DFT results

According to r2SCAN + harmonic transition-state theory, oxygen interstitial migration in tantalum mononitride [P$\bar{6}$2m, hexagonal] (on the way O takes a site of N and pushes that atom out, in the slowest direction, within the (001) plane) (remark: not checked against measurements; a lower path may have been missed) has a log₁₀[D(100 °C)/(m² s⁻¹)] of -72.8, a log₁₀[D(400 °C)/(m² s⁻¹)] of -42.9, a log₁₀[D(800 °C)/(m² s⁻¹)] of -29.0, a diffusion E$_{a}$ (local Arrhenius slope, 400 °C) of 4.98 eV and a log₁₀ of the diffusivity prefactor in m²/s at 400 °C of -5.6.

According to r2SCAN+rVV10 + harmonic transition-state theory on rescaled r2SCAN geometries and vibrations, N migration by the interstitial mechanism in TiSi2 [Fddd] (with a the shortest axis and c the longest, in the slowest direction, along [001]) (remark: not checked against measurements) has a log₁₀[D(100 °C)/(m² s⁻¹)] of -20.0, a log₁₀[D(400 °C)/(m² s⁻¹)] of -14.0, a log₁₀[D(800 °C)/(m² s⁻¹)] of -11.3, a diffusion E$_{a}$ (local Arrhenius slope, 400 °C) of 1.00 eV and a log₁₀ of the diffusivity prefactor in m²/s at 400 °C of -6.6.

According to r2SCAN+rVV10 + harmonic transition-state theory on rescaled r2SCAN geometries and vibrations, boron interstitial migration in copper dialuminide [I4/mcm, tetragonal] (in the fastest direction, along [001]) (remark: not checked against measurements) has a log₁₀[D(100 °C)/(m² s⁻¹)] of -10.9, a log₁₀[D(400 °C)/(m² s⁻¹)] of -9.1, a log₁₀[D(800 °C)/(m² s⁻¹)] of -8.2, a diffusion E$_{a}$ (local Arrhenius slope, 400 °C) of 0.30 eV and a log₁₀ of the diffusivity prefactor in m²/s at 400 °C of -6.8.